We ran ωB97X-D3(BJ) on gaseous MgCl(NHtBu) (name: (tert-butylamido)chloromagnesium) and found that its stockholder (Hirshfeld) charge on Mg is 0.62 e, its stockholder (Hirshfeld) charge on Cl is -0.38 e and its Hirshfeld charge on the tert-butylamido ligand is -0.24 e. When the aqueous-phase ligand exchange between [Zr(OH)₄(H₂O)₂] and CH₄N₂O yielding [Zr(CH₄N₂O)(OH)₄(H₂O)] + H₂O (ligand, in any protonation state: urea) is calculated with ωB97M-V/SMD//B3LYP-D4 with no outer waters (remark: not checked against measurements, and ωB97M-V/SMD's mean absolute error on binding constants is 8.1 log units), the logarithm of the equilibrium constant (log_10 K) at 25 °C is 1.2 and the standard molar Gibbs energy of reaction at 25 °C is -6.8 kJ/mol. We ran optB88-vdW//rev-vdW-DF2 on the dissociation of SiF₃N(CH₃)₂* into SiF₂N(CH₃)₂* and F* on Si-terminated hexagonal MoSi₂(101̄1) (remark: the same calculation in rev-vdW-DF2 missed its lab check) and found that its transition-state energy relative to the adsorbed reactant is 1.07 eV and its transition-state energy referenced to the vapor-phase reactant is 0.43 eV. We ran HSE06 on r²SCAN geometries on an O atom (bonded to 2 In and 1 Ga; 3.79 Å from the defect) at interstitial H (charge -1; as a hydroxyl; nearest metals In at 2.7 Å, In at 2.7 Å, Ga at 2.9 Å, In at 3.0 Å and In at 3.0 Å) in amorphous ternary oxide containing indium and gallium in a mole ratio of 1 to 1 (remark: such values missed their lab check; a learned potential made the glass; metals trap two of the electrons, and in HSE06 such forms are almost never as stable as charge +1) and found that its C_Q(¹⁷O) is 4.15 MHz. We ran r2SCAN on the 11 O atoms (those within 4 Å of the defect) at an O vacancy (charge +2; the missing O was bonded to 2 In and 2 Zn; nearest metals In at 2.0 Å, Zn at 2.2 Å, Zn at 2.3 Å, Ga at 3.4 Å and Ga at 3.8 Å) in amorphous InGaZnO4 of low density (5.24 g/cm³) (remark: not checked against measurements; a learned potential made the glass; includes a lasting rearrangement of the glass; without the cell's charged background, about 0.2 eV higher per unit of positive charge) and found that its initial-state contribution to the mean oxygen 1s binding-energy shift from the same atoms in the absence of the defect is 0.23 eV. We ran r²SCAN-D4//PBE0-D3(BJ) on the gas-phase reaction RhCp(CO)(PMe3) → RhCp(CO) + PMe3 (remark: not checked against measurements; the program warned about an electronic state; a ground state's spin is unsure) and found that its BDE_298 is 260.5 kJ/mol. When the gas-phase dissociative electron attachment e⁻ + RhMe2 → RhMe + CH3⁻ is calculated with B2GP-PLYP-D3(BJ)//ωB97X-D3(BJ) (remark: not checked against measurements; a ground state's spin is unsure), the thermochemical threshold at 0 K is 2.43 eV. We ran CCSD(T)//ωB97X-D3(BJ) on the gas-phase dissociative electron attachment e⁻ + SbFBr2 → SbFBr⁻ + Br (remark: not checked against measurements; a ground state's spin is unsure) and found that its thermochemical threshold at 0 K is 1.13 eV. When the gas-phase dissociation PH2(OiPr) → PH(OiPr) + H is calculated with PBE0-D3(BJ)//ωB97X-D3(BJ) (remark: not checked against measurements), the bond dissociation energy (BDE) at 0 K is 3.12 eV. We ran PBEsol on interstitial F in c-In₂O₃ (in the lowest-energy configuration along its migration path) (remark: not checked against measurements) and found that its charge-state -1 relaxation volume, Fermi level pinned to the valence band edge is 6.4 Å^3 and its relaxation volume in charge state -1 with the Fermi level at the conduction band minimum is 1.1 Å^3. We ran LAK on r²SCAN geometries on an In atom (bonded to 6 O; 3.99 Å from the defect) at an O vacancy holding one H (charge +1; as H on metal; the missing O was bonded to 3 In and 1 Zn; nearest metals In at 1.9 Å, In at 2.5 Å, Zn at 2.6 Å, In at 2.7 Å and In at 3.3 Å) in In-Ga-Zn oxide (amorphous, 2:1:1 metal atomic ratio) (remark: such values missed their lab check, which had only other elements; a learned potential made the glass; includes a lasting rearrangement of the glass) and found that its ¹¹⁵In NQCC (C_Q) is -247 MHz. When the gas-phase reaction Ru(chd)(CO)2 + Si(OH)2(OSiH3)2 → RuH(OSi(OH)(OSiH3)2)(chd)(CO)2 (second reactant: a molecular model of a geminal silanol; surface modeled: silica; chd: 1,3-cyclohexadiene) is calculated with transition-state theory with Eckart tunneling on PW6B95-D3(BJ)//ωB97X-D3(BJ) (remark: not checked against measurements), the log₁₀[k∞(100 °C)/(cm³ molec⁻¹ s⁻¹)] is -26.5, the log₁₀[k∞(200 °C)/(cm³ molec⁻¹ s⁻¹)] is -24.7, the log₁₀[k∞(300 °C)/(cm³ molec⁻¹ s⁻¹)] is -23.4 and the log₁₀[k∞(400 °C)/(cm³ molec⁻¹ s⁻¹)] is -22.5. When the reaction Al(N(CH3)2)2(EtCp)* → Al(N(CH3)2)2* + (EtCp)* on Al/Co-terminated CoAl(110) is calculated with harmonic transition-state theory on rev-vdW-DF2 (remark: this method missed its lab check on barriers), the log10 of the rate constant of the forward reaction in s⁻¹ at 200 °C is 9.2, the log10 of the rate constant of the forward reaction in s⁻¹ at 300 °C is 10.0, the log10 of the rate constant of the forward reaction in s⁻¹ at 400 °C is 10.6, the log10 of the reverse rate constant in s⁻¹ at 300 °C, per site at unit coverages is 6.8 and the log10 γ at 300 °C, γ = reaction probability per gas-surface collision is 0.0. We ran PBE0-D3(BJ) on gaseous ZrCp2(OMe)2 and found that its dipole moment is 0.74 D, its ε_HOMO is -6.26 eV, its calculated E_LUMO − E_HOMO is 6.00 eV, its zero-point vibrational energy is 660.3 kJ/mol, its standard molar entropy at 298 K is 547 J/(mol K) and its harmonic wavenumber of the strongest infrared band is 1204 1/cm. We ran PBE0-D3(BJ)//ωB97X-D3(BJ) on Cl⁻ formation from gaseous WHCl₅ by electron-induced ion-pair dissociation, leaving WHCl₄⁺ (remark: not checked against measurements) and found that its thermochemical threshold at 0 K is 6.85 eV. We ran r²SCAN on r²SCAN+rVV10 geometries on a surface O atom (bonded to Si, and to Hf of the adsorbate; 0.5 Å below the adsorbate-free surface's top heavy atom) beside the adsorbed product of the step O-H* + HfCl4 → O-HfCl3* + HCl on α-quartz SiO2(10-10) with 7.6 vicinal silanols per nm² (surface coverage 0.76 nm⁻²) (remark: the product may have lower forms) and found that its Bader charge on O in the ground state is -1.45 e and its atoms-in-molecules (AIM) charge on O with the core vacancy present and its charge counted is -0.83 e.